Simulation summary

cubic pyrochlore silver metaantimonate, element: Ag, temperature: 600, vacancies: 4 / PET-MAD corrected by r²SCAN, by classical dynamics (remark: an upper limit) / log₁₀ D_tr of Ag (or upper bound) at 600 K for a vacancy fraction of 4% on its sublattice (classical MD, DFT-corrected potential): -7.75 cm²/s / log₁₀ of the MD-simulated 600 K Ag ionic conductivity σ (Ag vacancy fraction 4%, DFT-corrected machine-learning potential, may be an upper limit): -3.11 S/cm